Calculated properties

ordered CsIn0.5Al0.5F3 (space group Fm-3m), (111) face, alternative termination by r2SCAN+rVV10 (remark: may be polar) => surface energy σ 0.58 J/m^2
Tl4SeCl2 (space group I-42d), (100) face by r2SCAN+rVV10 => surface energy σ 0.29 J/m^2
Sn2InCuCo2Ta2Hf (space group P3m1), (10-12) face, non-spin-polarized by r²SCAN (remark: may be polar) => surface energy σ 2.04 J/m^2
AgAuTe4 (silver gold telluride) (space group P2/c), (011) face by r2SCAN+rVV10 => surface energy σ 0.47 J/m^2
Pt2B (platinum boride) (space group P6_3/mmc), (10-11) face by r²SCAN => surface energy σ 1.26 J/m^2
Ti3Os2SnO (titanium osmium tin oxide) (space group Fd-3m), (111) face by r²SCAN => surface energy σ 1.73 J/m^2
Ba-Pt-In compound BaPtIn2 (space group Cmcm), (112) face by r²SCAN => surface energy σ 0.66 J/m^2
UCo2B2 (space group I4/mmm), (105) surface by r²SCAN => surface energy σ 2.29 J/m^2
PbCd9Be10Te20 (lead cadmium beryllium telluride) (space group I-4), (122) face by r2SCAN+rVV10 => surface energy σ 0.41 J/m^2
ZrOsB (zirconium osmium boride) (space group P-62m), (30-31) face by r²SCAN => surface energy σ 3.04 J/m^2
Cr5Mn2SbO12 (space group P-3m1), (10-10) face by r²SCAN => surface energy σ 1.72 J/m^2
Zr-Mn-Fe compound ZrMnFe (space group Imma), (110) face by r²SCAN => surface energy σ 2.22 J/m^2
Pt7OsRu8VSc15 (space group Cm), (001) face by r²SCAN => surface energy σ 1.89 J/m^2
BaBi2O6 (barium bismuth oxide) (space group P-31m), (0001) face by r²SCAN => surface energy σ 0.68 J/m^2
CaPb3W4O16 (space group P-4), (112) surface by r²SCAN => surface energy σ 0.44 J/m^2
scheelite-type VLuO4, (123) face by r²SCAN => surface energy σ 1.10 J/m^2
Mg3(SO4)2(SeO4) (space group Cmcm), (111) surface by r²SCAN (remark: may be polar) => surface energy σ 0.90 J/m^2
CuSO4 (space group Pnma), (021) face by r2SCAN+U+rVV10 => surface energy σ 0.68 J/m^2
Hf3W3N (hafnium tungsten nitride) (space group Fd-3m), (111) face by r²SCAN => surface energy σ 2.41 J/m^2
Zr-Bi compound ZrBi2 (space group I4/mcm), (110) face by r²SCAN (remark: perhaps lowered by a distortion) => surface energy σ 0.82 J/m^2
V-Ru-Ir compound VRu3Ir2 (space group Cmcm), (010) face by r²SCAN => surface energy σ 2.95 J/m^2
Ga4In2SeS5 (space group Cc), (001) face by r2SCAN+rVV10 => surface energy σ 0.13 J/m^2
Pr4Cu2Te3 (praseodymium copper telluride) (space group C2/m), (10-1) face by r²SCAN => surface energy σ 0.61 J/m^2
InPb2Te2I (space group Cmcm), (021) face by r2SCAN+rVV10 => surface energy σ 0.30 J/m^2
Bi3OTe3 (space group P6_3/m), (21-31) face by r2SCAN+rVV10 => surface energy σ 0.40 J/m^2
Sc-Ti-Ga compound ScTiGa4 (space group I-4m2), (114) face by r²SCAN => surface energy σ 1.30 J/m^2
Tl2Co2O7 (space group Fd-3m), (110) surface by r²SCAN => surface energy σ 1.05 J/m^2
Sc2Hf3CO2 (space group P63/mmc), (0001) surface by r²SCAN => surface energy σ 1.81 J/m^2
CuMg2ScTe4 (copper magnesium scandium telluride) (space group I-4), (110) face by r2SCAN+rVV10 (remark: may be polar) => surface energy σ 0.49 J/m^2
ZnAl4SiAs6 (space group I-42d), (110) surface by r²SCAN => surface energy σ 0.82 J/m^2
ZrNi4Ge2 (zirconium nickel germanide) (space group P4_2/mnm), (201) face, non-spin-polarized by LDA => surface energy σ 2.18 J/m^2
V (space group Im-3m), (321) surface by r²SCAN => surface energy σ 2.87 J/m^2; vs observed: V (bcc, Im-3m): mean surface energy = 2.5 J/m²